Computed values

compound & space group & case & functional & remark & result & experimental value \\
\hline
Na2IrO3 & C2/m & Bi substituting for Ir, 25% Bi & DFT (PBE) & - & density of electronic states g(E) within roughly 0.4 eV on either side of the Fermi level 0.384 states/eV per atom; spin polarization near the Fermi level -27.60 %; net spin magnetisation per cell 1.953 μB; highest spin magnetic moment among all atomic sites 0.634 μB & - \\
InBNAs & R3m & (11-20) face, 3.5 Å film & DFT (PBEsol) & - & E$_{vac}$ − E$_{CBM}$ 3.5 eV & - \\
rutile WO$_{2}$ & - & (100) face, 15.0 Å film & AM05 & - & surface energy per unit area 1.6 J/m2 & - \\
SnGe$_{2}$SiO$_{8}$ & Pm & - & TASK & - & m$_{e}$* 0.32 m_0 & - \\
rock-salt HfN & Fm-3m & (001) face, 18.2 Å film & DFT (PBEsol) & - & density of electronic states g(E) within roughly 0.2 eV on either side of the Fermi level 0.304 states/eV per atom & - \\
CuTiSn & P63mc & (10-10) surface, 7.7 Å film & DFT (PBE) & - & average nearest-neighbor distance 2.681 Å; slab thickness between the outermost nuclei 6.564 Å; shortest nearest-neighbor distance 2.561 Å & - \\
hcp Al & - & (10-10) face, 12.3 Å film & DFT (r2SCAN) & doubtful & density of electronic states g(E) within roughly 0.2 eV on either side of the Fermi level 0.402 states/eV per atom & - \\
VS$_{2}$ & P-3m1 & two-dimensional (2D) nanosheet, 5 layers & PBE+D3(BJ) & - & vacuum work function 5.5 eV & - \\
PdPtSi$_{2}$ & Pm & - & SCAN & doubtful: it includes the strain energy of another functional's geometry & formation energy from the elements -0.7 eV/atom & - \\
ZrHfCO & R3m & (11-20) face, 9.7 Å film & DFT (r2SCAN) & - & density of electronic states g(E) within roughly 0.2 eV on either side of the Fermi level 0.357 states/eV per atom & - \\
InI & Cmcm & - & DFT (PBEsol) & - & calculated min. direct gap 0.944 eV & - \\
ThGeSe & I4/mmm & Cl$_\text{Se}$, 25% Cl & DFT (r2SCAN) & - & density of electronic states g(E) within roughly 0.4 eV on either side of the Fermi level 0.255 states/eV per atom & - \\
CoFeSi$_{2}$ & P2$_{1}$ & - & PET-OMat-S (machine-learned potential) & - & mean atomic volume 11 Å3/atom & - \\
Mo$_{2}$SeTe$_{3}$ & P-3m1 & neutral O$_\text{i}$, 36-atom cell, from the pure elements & rev-vdW-DF2 & - & energy of formation -1.1 eV & - \\
Ge$_{3}$Si$_{7}$ & Imm2 & - & DFT (PBEsol) & - & polycrystalline shear modulus in the Voigt-Reuss-Hill approximation 58.48 GPa; polycrystalline Young's modulus (Hill) 143.1 GPa & - \\
zinc-blende AlAs & - & (110) face, 6.1 Å film & PBE+D3 & - & IP 5.4 eV & AlAs (F-43m): ionisation energy = 6 eV \\